Simulation summary

Crystal & Symmetry & Theory & G-modulus [GPa] & Young's modulus of elasticity [GPa] & Poisson's ratio & ρ [g cm⁻³] & Bulk modulus (K) [GPa] & Universal anisotropy index A^U \\
\hline
Li2Si3O7 & Pbcm & r²SCAN & 46.1 & 115 & 0.24 & 2.44 & 73.9 & 0.37 \\